formula; space group; system; method; remark; result
Ca2Bi2Se5; P-3m1; Er incorporated on the Ca sublattice (ErCa); HSE06; 4f levels left out; "transition level above valence band (+1/0) 1.44 eV; transition level below conduction band (+1/0) 0.00 eV"
Re0.25Hf0.75; P63/mmc; random alloy; r²SCAN; The cell didn't keep the structure that is given, since the atoms of one kind of site moved 0.46 Å together, its atoms lie 0.47 Å (rms) from their sites and it was strained by 11%, so its values are those of a distorted form; volume 20 Å³/atom
Ti2SnO6; P-31m; Nb incorporated on the Ti sublattice (NbTi); r2SCAN with HSE06 band edges; -; "transition level above valence band (+1/0) 3.47 eV; transition level below conduction band (+1/0) 0.01 eV"
NbP2S8; P-4n2; (101) surface, ending in half a plane of S over S and, on the other side, ending in half a plane of S over P; r²SCAN; -; "mean surface energy 0.16 J/m²; empty surface states below conduction bottom 1.11 eV; mean tensile surface stress averaged over directions 0.0 N/m"
K2SrIn7; Cmcm; (010) slab, top layer K2Sr, then 2 In; r²SCAN; -; work function 2.8 eV
W3Te2Se4; P-6m2; F on Te's site; HSE06; -; "transition level above valence band (+1/0) 1.04 eV; transition level below conduction band (+1/0) 0.05 eV"
K2Cd(SeO3)2; R-3m; O interstitial (O_{i}); HSE06; -; "transition level above valence band (0/-1) 2.31 eV; transition level below conduction band (0/-1) 3.16 eV; transition level above valence band (-1/-2) 3.63 eV; transition level below conduction band (-1/-2) 1.84 eV"
FeTiO3; R-3c; random alloy; r2SCAN+U; -; mean sizes of spin moments in atomic spheres (Fe) 3.37 μB
Ga2Ti7O6; C2/m; neutral Ti vacancy defect (VTi), Ti-rich chemical potentials, position 4i, (x, y, z) = (0.34, 0, 0.04); r²SCAN; -; "unrelaxed formation energy 3.62 eV; change of net moment 0.0 μB"
tetragonal perovskite PbTiO3; -; antisite Pb on the Ti sublattice (PbTi), at the defect's most favorable μ limit; r2SCAN with HSE06 band edges; further charges may be stable; "formation energy with Fermi level at valence band top (charge 0) 1.14 eV; formation energy with Fermi level at valence band top (charge -1) 2.90 eV; formation energy with Fermi level at valence band top (charge -2) 4.27 eV"
ZnP2N4; R-3; (11-20) surface, ending in ZnP2 over 6 N, from the bulk band edges; r²SCAN; -; ionization energy 6.5 eV
Ag4OF2; C2/m; (100) slab, top layer a half-occupied layer of F, then 2 Ag; r²SCAN; -; tensile surface stress averaged over directions -0.4 N/m